## ordered Hf0.5Zr0.5S2 (P21/m, No. 11), (010) surface plane, slab thickness = 5.6 Å
HSE results
calculated bandgap energy: 1.53 eV